DFT results

compound & space group & system & theory & remark & result \\
\hline
Hf$_{0.5}$Zr$_{0.5}$O$_{2}$ (polar orthorhombic, No. 29) doped with Y and Ta on 12.5% and 12.5% of the cation sites respectively & - & no applied stress, one quasirandom Hf$_{12}$Zr$_{12}$Y$_{4}$Ta$_{4}$O$_{64}$ supercell, lowest-energy route found for polarity inversion of 32 f.u., path unconstrained & r2SCAN+rVV10 & not checked against measurements & polarisation switching barrier 29.6 meV per formula unit \\
clean AlN(10$\bar{1}$0) slab & - & C atom (bonded to H and 2 C; one of 3 alike) of intact adsorbed RuCp2, areal coverage of 1.08 per square nanometer & r2SCAN on r2SCAN+rVV10 geometries & partly dissociated, with a bond stretched by over 18% & Bader charge on C in the ground state -0.15 e; C Bader charge (core-hole state, incl. hole charge) -1.22 e; increase in the adsorbate's Bader electron population with the core hole (an overestimate of the charge transfer) 0.23; range (max − min) of C 1s shifts over like atoms in the initial-state approximation 0.09 eV \\
dissociation of Mo(CO)3⁺ into Mo(CO)2 and CO⁺ in the gas phase & - & - & ωB97M-V//ωB97X-D3(BJ) & not checked against measurements; unsure, as CCSD(T) disagrees; a ground state's spin is unsure & ΔE$_{diss}$(0 K) 8.87 eV \\
a single Ag adatom at an A step (with a square microfacet) of Ag(111) & - & - & transition-state theory on r2SCAN+rVV10 & this method missed its lab check on barriers & jump rate per path parallel to the step at its foot, 25 °C 4.3e+07 s⁻¹; jump rate per path parallel to the step at its foot, 100 °C 3.9e+08 s⁻¹; jump rate per path parallel to the step at its foot, 250 °C 4.9e+09 s⁻¹; jump rate per path parallel to the step at its foot, 400 °C 2e+10 s⁻¹ \\
orthorhombic YIrSn & Pnma & r2SCAN-relaxed structure, b < a < c & hybrid DFT (HSE06) & - & areal ballistic conductance for transport normal to the (111) plane 0.438 ×10¹⁵ S/m² \\
aqueous [Sb(C2O4)(OH)(H2O)] & - & seesaw, singlet, ligand bound by 2 carboxyl O; ligand, in any protonation state: oxalate & ωB97M-V/SMD//B3LYP-D4 with 12 explicit outer waters & - & summed IAO partial charge of the outer waters 0.02 e \\
Ga$_{2}$O$_{3}$ in the amorphous phase & - & O atom (neighbours Ga at 1.86 Å (which has 4 O), Ga at 1.88 Å (4 O), Ga at 1.92 Å (2 O); 2.72 Å from the defect) at an O vacancy holding one H (charge 0; as H on metal; the missing O was bonded to 2 Ga; nearest metals Ga at 1.2 Å, Ga at 2.2 Å, Ga at 3.2 Å, Ga at 3.5 Å and Ga at 3.5 Å) & DFT (r2SCAN) & a learned potential made the glass; this form is never the stable one in HSE06 & local s spin magnetization inside the PAW sphere 0.006 electrons; p-orbital spin population in the atom's PAW sphere 0.022 electrons \\
gas-phase ligand-exchange reaction MoOCl$_{3}$ + Si$_{2}$H$_{6}$ → MoH(O)Cl$_{2}$ + SiH$_{3}$SiH$_{2}$Cl & - & - & ωB97M-V//ωB97X-D3(BJ) & - & Eckart-barrier tunneling enhancement factor at the highest saddle point at 100 °C 1; Eckart-barrier tunneling enhancement factor at the highest saddle point at 200 °C 1; Eckart-barrier tunneling enhancement factor at the highest saddle point at 300 °C 1; Eckart-barrier tunneling enhancement factor at the highest saddle point at 400 °C 1 \\
the reaction RhHF5* + H* → RhF5* + H2* on Rh(111) & - & - & optB88-vdW//rev-vdW-DF2 & the same calculation in rev-vdW-DF2 missed its lab check; only an estimate, as no saddle converged & energy barrier measured from the isolated adsorbed reactants 0.57 eV \\
amorphous InGaZnO4 (cooled at 3 K/ps) & - & O atom (bonded to 2 In and 2 Zn; to 1 In and 2 Zn without the defect; 4.00 Å from the defect) at an O vacancy (charge 0; the missing O was bonded to 2 Ga and 1 Zn; nearest metals Ga at 1.4 Å, Zn at 1.4 Å, Ga at 2.1 Å, Zn at 3.5 Å and Zn at 3.6 Å) & LAK on r2SCAN geometries & such values missed their lab check; a learned potential made the glass & ¹⁷O C_Q -1.93 MHz \\
α-Ge & - & substitutional Al dopant neighboring interstitial F, at the measured lattice, charge 0, atom: F with 1 Al at 1.74 Å and 1 Ge at 1.90 Å, part of the defect & PBEsol ΔSCF on r2SCAN geometries & such values missed their lab check, which had only other elements; one k-point can split like atoms by about 0.3 eV & ΔE$_{B}$(F 1s) relative to F_i (q = -1) 3.85 eV \\
H interstitial near the amorphous HfO$_{2}$/amorphous InGa$_{3}$Zn$_{2}$O$_{8}$ interface & - & z = 0.6 Å into a-InGa$_{3}$Zn$_{2}$O$_{8}$ (z = 0 at interface 2), nearest bonded atoms 1 O at q = +1, 1 Ga and 1 Hf at q = -1, ε$_{F}$ = ε$_{VBM}$ of a-InGa$_{3}$Zn$_{2}$O$_{8}$, μ set by molecular H$_{2}$ & HISS & one site in one model; not checked against measurements & formation energy (q = +1) -3.67 eV; formation energy (q = 0) 2.56 eV; formation energy (q = -1) 4.24 eV \\